First-principles data

When Cu at the Σ3 (112)[1-10] symmetric tilt grain boundary in fcc Al (1.28 solute atoms per nm²) is calculated with GGA-PBEsol (remark: the same calculation in r2SCAN missed its lab check), the segregation energy from its most stable site in bulk Al (negative if bound) (most stable site) is -0.26 eV.